Computed values

Si surface vacancy on WSi₂(001) (C11b, Si-terminated), without reconstruction, thermodynamically most stable termination / PBEsol (remark: the same calculation in r2SCAN missed its lab check on pure metals' adatoms; this ideal face wouldn't be stable in equilibrium; may not be converged with the cell's size) / activation energy of diffusion, formation plus migration (stoichiometric crystal at 300 °C) 1.20 eV